First-principles data

crystal, symmetry, system, theory, remark, result
α-GeTe, R3m, I on Te's site, DD-RSH-CAM, a further charge may be stable; this method missed its lab check, highest stable charge state 1 e; minimum stable charge q_min 0.00 e
gaseous InHI⁺, -, "singlet, cation of: hydridoiodoindium", ωB97X-D3(BJ), -, harmonic normal-mode frequency no. 1 of 4 counted from the lowest 272 1/cm; harmonic normal-mode frequency no. 2 of 4 counted from the lowest 418 1/cm; harmonic normal-mode frequency no. 3 of 4 counted from the lowest 419 1/cm; harmonic normal-mode frequency no. 4 of 4 counted from the lowest 2040 1/cm
gas-phase dissociative electron attachment e⁻ + Ru(Me-amd)2(CO)2 → Ru(Me-amd)(CO)2⁻ + Me-amd, -, "Me-amd: N,N'-dimethylacetamidinato", r²SCAN-D4//ωB97X-D3(BJ), not checked against measurements, 0 K thermochemical threshold energy 1.28 eV
isolated neutral Rh–I atom pair, -, "lowest electronic state found, head-on collision, by centre-of-mass energy", scalar-relativistic r²SCAN, not checked against measurements, apsis of the collision at 1 eV 1.928 Å; apsis of the collision at 3 eV 1.849 Å; apsis of the collision at 10 eV 1.688 Å; apsis of the collision at 30 eV 1.483 Å; apsis of the collision at 100 eV 1.224 Å; apsis of the collision at 300 eV 0.975 Å